First-principles data

Within B3LYP-D4/C-PCM with no outer waters, aqueous [Zn(C6H4N3)(H2O)5]⁺ (octahedral, singlet, ligand bound by 1 ring N; ligand, in any protonation state: benzotriazole) is found to have a harmonic frequency of the highest-energy normal mode of 3825 cm^-1.

layered hexagonal AlN co-doped with 8.33 cat% Zn and 8.33 cat% Si, held flat (lattice-matched in plane to wurtzite (0001), biaxially strained by -2%, one SQS supercell (Al40Zn4Si4N48)) was studied in r2SCAN+rVV10, where its effective coordination number of nitrogen equals 3.2 and its d_mean(N), bond length equals 1.773 Å.

Within HSE06-D3//r2SCAN+rVV10, SiH2Cl2 on GaN(0001) with the top Ga atoms 75% OH- and 25% H2O-covered (associative (non-dissociative) adsorption at 0.95 nm⁻²) (remark: not checked against measurements; the slab has an unscreened polarization field; the surface is metastable, as it has a lower form; at best metastable, as a reacted form is lower in r2SCAN+rVV10; a bond of the surface opens) is found to have an Ead (negative values indicate attraction to the surface) of -0.78 eV.

A H atom occupying an As lattice site in aluminium arsenide (AlAs) (charge state 0, off-center H resembling a vacancy-interstitial pair, defect density 1e20 cm⁻³) was studied in r2SCAN + T-matrix and Boltzmann transport (remark: this method missed its lab check), where its suppression of the phonon thermal conductivity at room temperature equals 73 % and its thermal resistivity increment ΔW (300 K) equals 27 m K/kW.

Within HSE, an interstitial K atom in tungstia (WO3) (space group P2_1/c, no. 14) (chemical potentials referenced to the elemental phases) (remark: a lower state may be missing; not checked against measurements) is found to have a midgap formation energy of -2.91 eV, a lowest-formation-energy charge state at midgap of 1 e, a formation energy at the VBM for charge state +1 of -4.47 eV and a formation energy at the VBM for charge state 0 of -1.50 eV.

Within rev-vdW-DF2, Ge in place of one Rh atom 0.2 Å below the Al/Rh-terminated RhAl(110) surface is found to have a perpendicular height of germanium measured from the outermost atoms of the clean surface of 0.21 Å, an off-centre displacement of the germanium atom of 0.40 Å, a nearest-neighbor Ge–Al distance of 2.72 Å, a nearest-neighbor Ge–Rh distance of 2.83 Å, a Ge Bader charge of -0.60 e and a greatest distance moved by a host atom of 0.19 Å.

The removal of one surface atom as TiO2(g) on O-adsorbed TiN(100) (θ = 8.4 O/nm², initially adsorbate-free surface) (surface unit cell of 0.71 nm²) was studied in RPBE//r2SCAN+rVV10 (remark: not checked against measurements; a rebuilt layer, which a real surface needn't reach; an upper bound; the slab may be too thin), where its minimum removal energy over the sites sampled, any ligands coming from the surface equals 5.81 eV.

An interstitial Al atom in low quartz (silicon(IV) oxide) was studied in r2SCAN with HSE06 band edges (remark: a lower state may be missing; an unsure finite-size correction), where its E_ZPL (electron capture, initial charge +3) equals 4.05 eV, its Franck-Condon shift dFC for capture of an electron by a center of charge +3 equals 1.63 eV, its mean phonon energy ħω for electron capture at q = +3 equals 41 meV, its classical energy barrier to non-radiative electron capture by the defect in charge state +3 equals 0.89 eV and its free-to-bound emission linewidth at room temperature (electron capture in charge state +3) equals 0.75 eV.

Within r2SCAN+rVV10, BCl3 on H-precovered Ru(0001) at one monolayer, H in fcc hollows (associative (non-dissociative) adsorption at 0.99 nm⁻²) is found to have a slab deformation energy of 0.00 eV, an adsorbate distortion energy of 0.00 eV, an interaction energy (E_int) of the distorted fragments, adsorbate and surface of -0.41 eV, an Ec^nl contribution to E_ads of -0.32 eV, a change in zero-point energy upon adsorption of 0.01 eV and a highest harmonic ν̃ of the adsorbate of 941 cm^-1.

Within GGA-PBEsol, Si substituting for Ni at the coincidence interface of NiAl(110) with bcc Ta(110) (one solute atom per 0.70 nm², matched at 2:3 surface cells, rotated by 0°, Ta strained by 0.1% and 0.1%) (remark: the same calculation in r2SCAN missed its lab check; an idealized interface, with no sites tried inside the Ta; a lower, rearranged form isn't counted; the conductor would break within itself first) is found to have a Rice-Wang change in cleavage work per impurity atom (negative when embrittling), impurity left on the NiAl side of the cleaved interface of -0.07 eV.

Within r2SCAN+rVV10, a single Rh adatom on Rh(111) with 25% of the surface-layer atoms replaced by Sb (remark: this method missed its lab check on metal adatoms; the slab's magnetism may be an artefact; the added element's arrangement is assumed) is found to have an adsorption energy referenced to the isolated gas-phase atom (negative if bound) of -3.800 eV.

The reaction O-H* + O-Hf(NEtMe)3* → (O)2Hf(NEtMe)2* + HNEtMe (later ligand exchange; following O-H* + Hf(NEtMe)4 → O-Hf(NEtMe)3* + HNEtMe; the grafted Hf is bonded to one O and one OH of the surface) on hydroxylated hexagonal La2O3(0001) at a coverage of 10.0 OH per nm² (surface cell area 1.20 nm²) was studied in transition-state theory on RPBE//r2SCAN+rVV10 (remark: r2SCAN+rVV10 missed its lab check on barriers), where its log10 of the rate constant in s⁻¹ at 100 °C equals 7.7, its log10 of the rate constant in s⁻¹ at 200 °C equals 8.8, its log10 of the rate constant in s⁻¹ at 300 °C equals 9.5 and its log10 of the rate constant in s⁻¹ at 400 °C equals 10.0.